PBEsol on rescaled r²SCAN geometries gives interstitial N paired with V substituting for Cu in copper (No. 225) (4.08 Å pair in a 108-site cell, 1 host atom common to both first shells, N–Cu coordination number 6) (remark: not checked against measurements; may not be converged with the k-mesh) a binding energy (positive if they attract) of 0.022 eV.
r²SCAN+rVV10 gives one Ga atom on a free-standing h-BN sheet, one layer thick, with a 21.8° grain boundary built from 5-7 dislocation cores with N-N bonds (remark: this method missed its lab check) a binding energy (at its deepest site, against the free atom, positive if bound) of 0.95 eV, an energy relative to the free atom (at the transition state for passing through) of 1.64 eV, an energy relative to bulk Ga (at its deepest site) of 2.08 eV, an energy relative to bulk Ga (at the transition state for passing through) of 4.67 eV, an energy relative to an adatom on the pristine sheet (at its deepest site) of -0.63 eV and an energy relative to an adatom on the pristine sheet (at the transition state for passing through) of 1.96 eV.
RPBE on r²SCAN+rVV10 geometries gives Re adatom on free-standing O-doped 1H-WSe₂ monolayer (one upper-face Se replaced by O) (remark: the same calculation in r2SCAN+rVV10 missed its lab check; a lower state that displaces an atom of the sheet isn't counted) a binding energy (at its deepest site, against the free atom, positive if bound) of 1.73 eV and an energy relative to an adatom on the pristine sheet (at its deepest site) of -1.66 eV.
r²SCAN predicts that the Cu_Ru + N_i defect complex in ruthenium (No. 194) (supercell with 96 lattice sites) (remark: not checked against measurements) has a binding energy (of the most stable configuration found, positive if they attract) of 0.326 eV.
rev-vdW-DF2 on r²SCAN+rVV10 geometries predicts that Cs adatom on free-standing O-doped 1H-WSe₂ monolayer (one upper-face Se replaced by O) (remark: the same calculation in r2SCAN+rVV10 missed its lab check) has a binding energy (at its deepest site, against the free atom, positive if bound) of 1.72 eV, an energy relative to the free atom (at the transition state for passing through) of 8.86 eV, an energy relative to an adatom on the pristine sheet (at its deepest site) of -0.60 eV and an energy relative to an adatom on the pristine sheet (at the transition state for passing through) of 9.98 eV.
rev-vdW-DF2 on r²SCAN+rVV10 geometries predicts that single Zr atom on freestanding monolayer 1H-MoSe₂ with a V_Mo defect (remark: the same calculation in r2SCAN+rVV10 missed its lab check) has a binding energy (at its deepest site, against the free atom, positive if bound) of 12.69 eV, an energy relative to the free atom (at the transition state for passing through) of -6.45 eV, an energy relative to an adatom on the pristine sheet (at its deepest site) of -10.12 eV and an energy relative to an adatom on the pristine sheet (at the transition state for passing through) of -3.87 eV.
RPBE on rescaled r²SCAN geometries gives the H_i-O_i defect pair in niobium (No. 229) (supercell of 108 sites, pair distance 3.41 Å, 1 shared host neighbour, H with 4 and O with 6 neighbouring Nb) (remark: not checked against measurements) a binding energy (positive if they attract) of -0.017 eV.
HSE06+rVV10 on r²SCAN+rVV10 geometries gives single Nb atom on S-deficient freestanding monolayer 1T-SnS₂, one S atom removed from the top surface (remark: the same calculation in r2SCAN+rVV10 missed its lab check) a binding energy (at its deepest site, against the free atom, positive if bound) of 8.14 eV and an energy relative to an adatom on the pristine sheet (at its deepest site) of -2.77 eV.